Computed values

Li6UO6 [R-3m], (10-11) surface, 5.2 Å film
functional: r²SCAN
calculated energy gap: 2.40 eV

NbS [No. 156], Re-for-Nb substitution, 1-in-18 replacement
functional: TM
density of electronic states g(E) within roughly 0.4 eV on either side of the Fermi level: 0.612 states/eV per atom

Pt4ScSr2Zn3 [No. 21], Cu-for-Zn substitution (5-fold site), 1-in-9 replacement
functional: GGA-PBEsol
remark: doubtful: it relaxed to a cell whose proportions differ from the given one's by over 8%
density of electronic states g(E) within roughly 0.4 eV on either side of the Fermi level: 0.436 states/eV per atom

Au12Cu3Zn [P4/mmm], neutral Cu-on-Au antisite (site 5 of 5), 32-atom cell
functional: GGA-PBEsol
density of electronic states g(E) within roughly 0.4 eV on either side of the Fermi level: 0.291 states/eV per atom

Zr4FeCu3 [P4/mmm], (110) surface, 11.3 Å film
functional: r²SCAN
remark: doubtful
E_vac − EF: 3.82 eV

Al6Ir5 [No. 71], (001) face, 12.7 Å thick
functional: r²SCAN
density of electronic states g(E) within roughly 0.2 eV on either side of the Fermi level: 0.280 states/eV per atom

Ta11Nb [C2/m]
functional: r²SCAN
cell parameter a: 4.667 Å
unit cell dimension b: 14.01 Å
c-axis length: 6.624 Å

KLaO2 [No. 194], Au-for-K substitution, 1-in-8 replacement
functional: HSE
calculated max. energy gap near EF: 4.795 eV
calculated energy separation between the highest filled and lowest empty states: 4.795 eV

AgAl7La2 [No. 99], Pb-for-Al substitution (site 4 of 5), 1-in-28 replacement
functional: PET-MAD-S 1.6 (machine-learned potential)
substitution energy: 0.76 eV

LaGa3Al [I4mm], (100) surface, 11.2 Å film
functional: DFT-LDA
remark: doubtful: it includes the strain energy of another functional's geometry
E_surf: 0.81 J/m²

BeS3Zn2 [No. 44]
functional: PET-OMAD-S+D3(BJ) (machine-learned potential)
bulk modulus K: 86 GPa

PtRhSr6 [No. 163], neutral Pt interstitial, 32-atom supercell
functional: TM
density of electronic states g(E) within roughly 0.4 eV on either side of the Fermi level: 0.608 states/eV per atom